Compound  Symmetry  Case  Theory  Volume [Å³/atom]
Ga2AlAsSb2  Imm2  -1% biaxial strain in the (001) plane  MS2  26.3
PtNiGe2  P21/m  -0.75% biaxial strain in the (001) plane  GGA-PBEsol  14.6